| crystal | case | functional | remark | smallest bond length d(O–Al) [Å] | max. O-Al bond distance [Å] | length of the O-Al bond to the adsorbed species [Å] |
|---|---|---|---|---|---|---|
| clean (0001) face of Al2O3 in the alpha phase | surface O atom (bonded to 3 Al, and to Al of the adsorbate; level with the adsorbate-free surface's top heavy atom; one of 3 alike) beside reacted AlEt3 (split into C2H5Al (on O) and 2 × C2H5 (on Al)), 0.73 nm⁻² coverage | r2SCAN+rVV10 | other products may be lower | 1.89 | 2.08 | 1.86 |